Crystal	Case	Theory	Remark	Result
bare Ru(0001)	reaction Hf(NMe2)4 → C8H23HfN4* + H* (by C-H scission; Hf(NMe2)4 = tetrakis(dimethylamido)hafnium) at a full inhibitor layer of butyl(dimethylamino)dimethylsilane (bound by SiMe2(nBu)(NMe2) → SiC8H20N* + ½ H2; 1.9 per nm²), less one molecule per cell,, 1.57 nm² cell	r2SCAN+rVV10	an unconfirmed saddle; the inhibitors move aside, over an unknown barrier	length of the reacting C–H bond in the transition-state structure 1.51 Å; length of the reacting C–Ru bond in the transition-state structure 2.29 Å; length of the reacting H–Ru bond in the transition-state structure 1.66 Å
bare a-HfO2	reaction Ru(dmbd)(CO)3 → Ru(dmbd)(CO)2* + CO (Ru(dmbd)(CO)3 = tricarbonyl(2,3-dimethylbutadiene)ruthenium), 1.19 nm² of surface per supercell	rev-vdW-DF2//r2SCAN+rVV10	this method missed its lab check on desorption; one patch of a glass that a learned potential made	energy cost of desorbing the volatile by-product 0.03 eV
bare (110) face of tungsten	reaction C11H26NSi* → C8H17* + C3H9NSi* at a full inhibitor layer of (dimethylamino)dimethyl(octyl)silane (bound by SiMe2(nOct)(NMe2) → SiC11H26N* + CH3*; 1.3 per nm²), 1.48 nm² of surface per supercell	transition-state theory on rev-vdW-DF2//r2SCAN+rVV10	r2SCAN+rVV10 missed its lab check on layers' densities and losses; an unconfirmed saddle; the saddle may be that of another motion; with estimated vibrations	Arrhenius Ea,fwd at 250 °C 0.63 eV; 250 °C rate constant in the forward direction, as log10(k/s⁻¹) 7.4; log10 of the site-normalised forward rate (s⁻¹) at 250 °C, reverse step neglected 7.4
bare (111) face of copper	(1-ethyl-1,4-cyclohexadiene)(ethylbenzene)ruthenium adsorbed on a full inhibitor layer of butanethiol (bound by BuSH → C4H9S* + ½ H2; 6.1 per nm²), less one molecule per cell,, 1.48 nm² surface unit cell, gas-phase pressure of 10 Pa	transition-state theory on r2SCAN+rVV10	not checked against measurements; with estimated vibrations	log10(equilibrium coverage) of the molecularly adsorbed species at 250 °C, as a fraction of sites and with reactions neglected -9.5